the gas-phase reaction Te(OtBu)2 → Te(OtBu) + OtBu by PBE0-D3(BJ) (remark: not checked against measurements) => bond dissociation enthalpy at 298 K 229.8 kJ/mol, entropy of reaction, ΔS$_{rxn}$ (T = 298 K, P = 1 bar) 197 J/(mol K)